Within MS0, a copper atom occupying a gold lattice site in TiCo4Au (F-43m, no. 216) (sublattice concentration 1/4) (remark: doubtful: it includes the strain energy of another functional's geometry) is found to have an energy of substitution of 0.67 eV.
Within SCAN+rVV10, a neutral arsenic self-interstitial in In4PAs2Sb (I-4, no. 82) (32-atom simulation cell) is found to have a total magnetization of the cell of 0.926 μ_B and a largest atomic spin magnetic moment of 0.228 μ_B.
W3Mo2Ge2Si8 (C2/m, no. 12) was studied in r²SCAN, where its lattice parameter along the a axis equals 7.882 Å, its b lattice parameter equals 4.572 Å, its c-axis lattice parameter equals 12.08 Å, its density equals 8.982 g/cm³, its mean nearest-neighbour (NN) spacing equals 2.591 Å and its ∠(a, c) of the conventional cell equals 109.0 °.
Within r²SCAN, the (10-10) surface of Ca2Au6Sb (P-3m1) (5.5 Å film) is found to have a surface energy of 0.80 J m-2.
Within HSE, a vanadium atom occupying a lanthanum lattice site in hexagonal lanthanum oxide (P-3m1, no. 164) (sublattice concentration 1/18) (remark: doubtful) is found to have a calculated maximum gap around the Fermi energy of 3.175 eV. Measurements on undoped La2O3 (P-3m1) find a band gap of 5.5 eV.
Within HSE, the In2ZrTe3(010) surface (C2/m, no. 12) (12.8-Å-thick slab) is found to have a calculated band-gap energy of 0.46 eV.
Ca2Pd5PtAl4 (Cmmm) was studied in r²SCAN, where its atomic volume equals 17.7 Å³ per atom.
A neutral Al vacancy in Al3PO7 (R3m) (33-atom cell, from the pure elements) was studied in MACE-MPA-0 (machine-learned potential), where its E_f equals 12.32 eV.
Within MACE-MPA-0 (machine-learned potential), HfZrN2 (P-6m2, no. 187) (remark: without LO-TO splitting) is found to have an ω_max(Γ) of 605 1/cm.
A neutral B-on-C antisite in LaCoBC (P4/nmm) (32-atom cell) was studied in r²SCAN, where its D(E) averaged from about 0.4 eV below to about 0.4 eV above EF equals 0.677 states/eV per atom, its total magnetization of the cell equals 0.000 μ_B and its largest atomic spin magnetic moment equals 0.000 μ_B.
A neutral vacant iridium site in YIrZn4 (F-43m, no. 216) (24-atom simulation cell) was studied in HSE, where its calculated electronic gap between occupied and empty levels equals 0.000 eV.
A 2D sheet of MnSeF (P3m1, no. 156) (number of layers: 2) was studied in HSE, where its calculated band-gap energy equals 0.00 eV.
InCuHfSe3 (P21/m, no. 11) was studied in r²SCAN, where its calculated band-gap energy equals 0.61 eV.
TiCuB (Cmcm, no. 63) was studied in r²SCAN, where its atomic volume equals 10.8 Å³ per atom.
A phosphorus atom occupying a carbon lattice site in Y5C (R-3m, no. 166) (sublattice concentration 1/4) was studied in GAM, where its D(E) averaged from about 0.4 eV below to about 0.4 eV above EF equals 1.312 states/eV per atom.
A molybdenum atom occupying a platinum lattice site in orthorhombic platinum silicide (Pnma, no. 62) (sublattice concentration 1/16) was studied in SOGGA (remark: doubtful: it includes the strain energy of another functional's geometry), where its energy of substitution equals 0.68 eV.